DFT results

GGA-PBEsol run on HfCrN (P4/nmm) finished: bulk modulus = 269 GPa
LDA run on Hf4Se2TeS5 (Cm, #8) finished: volume = 22.7 Å³ per atom